First-principles data

Task: estimate the r²SCAN result for BeSiO3 in Ibam.
Answer: c-axis hole effective mass 1.4 m₀, hole effective mass along a 3.0 m₀ and effective hole mass parallel to b 3.5 m₀

Q: What does r2SCAN+rVV10 give for cesium mercury chloride (CsHgCl3) in P32?
A: The hole effective mass mh* in the (001) plane is 1.5 m₀ and the c-axis hole effective mass is 1.2 m₀.

Q: What does r²SCAN give for Y2SiO5 in Pnma?
A: The effective hole mass parallel to b is 1.4 m₀ and the c-axis hole effective mass is 5.0 m₀.

Task: estimate the r²SCAN result for Na3MoO3N in Pmn21.
Answer: c-axis hole effective mass 5.8 m₀, hole effective mass along a 12 m₀ and effective hole mass parallel to b 21 m₀

Task: estimate the r2SCAN+rVV10 result for NbS2BrCl in P-1.
Answer: hole effective mass at 5 degrees from the crystallographic c direction 1.1 m₀, valence-band hole effective mass at an angle of 24° to the reciprocal axis a* 4.2 m₀ and effective hole mass 16° away from the [110] direction 14 m₀

Q: What does r²SCAN give for LiVOF4 in P21/c?
A: The effective hole mass parallel to b is 7.7 m₀ and the valence-band hole effective mass at an angle of 31° to the reciprocal axis a* is 44 m₀.

Q: What does r2SCAN+rVV10 give for rubidium neodymium thulium telluride (Rb3NdTm2Te6) in C2/m?
A: The hole effective mass along a is 0.38 m₀, the effective hole mass parallel to b is 0.38 m₀ and the effective mass of holes along c* is 2.6 m₀.

Task: estimate the r2SCAN+rVV10 result for C12H14Cl2N2Pd in P-1.
Answer: effective hole mass 10° away from the [101] direction 46 m₀

Task: estimate the r²SCAN result for sodium platinum rhodium oxide (NaPtRhO4) in Imma.
Answer: hole effective mass along a 4.2 m₀, c-axis hole effective mass 10 m₀ and effective hole mass parallel to b 14 m₀

Task: estimate the r²SCAN result for LiH2PO3 in Pna21.
Answer: effective hole mass parallel to b 7.6 m₀ and c-axis hole effective mass 8.0 m₀

Q: What does r2SCAN+rVV10 give for C18H14BrN3O2S in P-1?
A: The effective hole mass 8° away from the [1−1−1] direction is 2.6 m₀, the hole effective mass at 7 degrees from the crystallographic a direction is 12 m₀ and the hole effective mass at 24° from the normal to the ac plane is 38 m₀.

Q: What does r2SCAN+U give for LiCr(CO3)(SO4) in P21?
A: The effective hole mass parallel to b is 4.2 m₀ and the hole effective mass at 3 degrees from the crystallographic a direction is 42 m₀.

Task: estimate the r2SCAN+rVV10 result for chromium neptunium selenide (CrNpSe4) in P2/m.
Answer: effective hole mass parallel to b 1.3 m₀

Task: estimate the r²SCAN result for RbGa2P5O16 in Pc.
Answer: hole effective mass at 3 degrees from the crystallographic c direction 6.8 m₀ and effective hole mass parallel to b 10 m₀

Task: estimate the r2SCAN+rVV10 result for C16H20F12O4 in P-1.
Answer: hole effective mass along a 15 m₀

Task: estimate the r2SCAN+rVV10 result for C32H18F4 in P-1.
Answer: hole effective mass at 7 degrees from the crystallographic a direction 0.73 m₀ and hole effective mass at 16° from the normal to the ac plane 5.9 m₀

Task: estimate the r2SCAN+rVV10 result for BeBrF in P21/c.
Answer: c-axis hole effective mass 1.6 m₀ and effective hole mass parallel to b 3.4 m₀

Q: What does r2SCAN+U give for zircon-type USiO4?
A: The hole effective mass mh* in the (001) plane is 9.9 m₀.

Q: What does r²SCAN give for Np(SeO3)2 in P21/c?
A: The hole effective mass at 7 degrees from the crystallographic a direction is 8.7 m₀, the effective hole mass parallel to b is 18 m₀ and the mh* (7° from c*) is 21 m₀.

Task: estimate the r2SCAN+rVV10 result for tantalum fluoride (TaF5) in Pnma.
Answer: c-axis hole effective mass 11 m₀ and effective hole mass parallel to b 20 m₀

Task: estimate the r2SCAN+rVV10 result for BaIn2PaCl8 in Pmmm.
Answer: hole effective mass along a 16 m₀

Task: estimate the r2SCAN+rVV10 result for Al(HPO4)(H2PO4)·4H2O in P21.
Answer: c-axis hole effective mass 5.7 m₀ and effective hole mass parallel to b 30 m₀

Task: estimate the r2SCAN+rVV10 result for indium iridium selenide (InIrSe3) in C2/m.
Answer: effective hole mass parallel to b 0.52 m₀, effective hole mass 15° away from the [101] direction 0.54 m₀ and effective hole mass 13° away from the [10−1] direction 1.5 m₀

Task: estimate the r2SCAN+U result for yttrium chromium titanium oxide (YCrTiO5) in Pbam.
Answer: effective hole mass parallel to b 6.8 m₀, hole effective mass along a 12 m₀ and c-axis hole effective mass 28 m₀